Computed values

HSE06 hybrid DFT predicts that substitutional Os on the Hf site (Os_{Hf}) in baddeleyite-type HfO2 (charge +3, spin 1/2, about C1 symmetry, nucleus: O with 1 Os at 1.83 Å and 2 Hf at 2.27 to 2.28 Å, 1.83 Å from the atom with the most spin) has an isotropic ¹⁷O hyperfine coupling a of 0.83 MHz, an axial ¹⁷O hyperfine coupling b (A∥ = a + 2b) of -13.3 MHz, a quadrupole coupling eQVzz/h of ¹⁷O of 6.31 MHz, a field-gradient asymmetry η of 0.45, a net spin on the atom (in its Voronoi cell) of 0.021 electrons and a net p spin on the atom (in its PAW sphere) of 0.004 electrons.

DFT (PBEsol) predicts that Ge/Ti co-substituted Pca2₁ ZrO2 (Ge on 6.25% of cation sites, Ti on 6.25% of cation sites) (stress-free, one quasi-random Zr28Ge2Ti2O64 cell, uniform polarization reversal with oxygen crossing the cation planes, through Pbcm) (remark: not checked against measurements; the polar phase is strongly distorted) has a switching barrier of 128.8 meV per formula unit, an energy of the reversed state relative to the start, with the dopants left in place of 0.1 meV per formula unit and a spontaneous polarization (half the charge switched along c) of 81.1 μC/cm².